Simulation summary

[ωB97X-D3(BJ)] gaseous HfCl3(dmp)⁻, doublet, anion of: trichloro(3-dimethylaminopropyl)hafnium: zero-point energy EZP = 4.658 eV
[r²SCAN+rVV10 on rescaled rev-vdW-DF2 geometries] MnP-type RhSi(011) slab in which one Rh atom 0.5 Å below the Si-terminated surface is replaced by Ga, b < a < c setting, Ga relaxes off-site (remark: the same calculation in rev-vdW-DF2 missed its lab check on pure metals): substitution energy of Ga for Rh (Ga referenced to gas-phase GaH3 minus 3/2 H2, Rh to solid Rh) = 0.06 eV
[r2SCAN] N on O's site in amorphous Ga-Zn oxide (Ga:Zn = 5:1), at an O site originally bonded to Ga at 1.84 Å, Ga at 1.86 Å, Zn at 2.03 Å (remark: a learned potential made the glass; not checked against measurements, and a related check on crystals missed; one site in one model): charge-state transition level (+1/-1) referenced to the VBM = 0.90 eV
[r²SCAN+rVV10//rev-vdW-DF2] β-nickel hydride (remark: not checked against measurements): heat of formation at 298 K from solid nickel and H2 gas at 1 bar, with harmonic phonons = -0.048 eV per atom